DFT results

Calculations on In4AlP2Sb3 (space group Cm, No. 8) with LDA (remark: doubtful: it includes the strain energy of another functional's geometry) yield an energy of mixing from In5P2Sb3 and Al5P2Sb3 in the Imm2 structure of 9.427 meV/atom.